First-principles data

Formula  Symmetry  Case  Theory  Remark  Principal ²⁹Si hyperfine value (smallest in size) [MHz]  Principal ²⁹Si hyperfine value (middle in size) [MHz]  Principal ²⁹Si hyperfine value (largest in size) [MHz]
diamond cubic Si  Fd-3m  Au on Si's site next to interstitial vanadium (V, which isn't a vacancy), charge -1, spin 3/2, about C3v symmetry, nucleus: Si with 4 Si at 2.35 to 2.36 Å, 6.09 Å from the atom with the most spin, mean of 6 alike  hybrid DFT (HSE06)  sensitive to the k-mesh; the isotropic part lacks core polarization  2.56  2.76  3.67
4H-SiC  -  complex formed by a Ga dopant on a Si site and a vanadium dopant on a Si site, 4H polytype, charge -1, spin 1/2, on the hexagonal site of Si and the quasi-cubic site of Si, about Cs symmetry, nucleus: Si with 4 C at 1.85 to 1.90 Å, 3.11 Å from the atom with the most spin, mean of 2 alike  hybrid DFT (HSE06)  the isotropic part lacks core polarization  -20.6  -21.0  -25.8